Computed values

Pb3Sn3Se2Te4 in Cm, point defect Sb_{Pb} (site 3 of 3), 1 of 9 replaced by DFT-r2SCAN (remark: doubtful: the k-mesh, or the interpolation on it, may be too coarse) → lattice constant a 14.85 Å, lattice constant b 4.457 Å, lattice constant c 12.88 Å, mean distance from the doped site to its 6 nearest neighbours 3.175 Å, change in volume per atom -0.502 %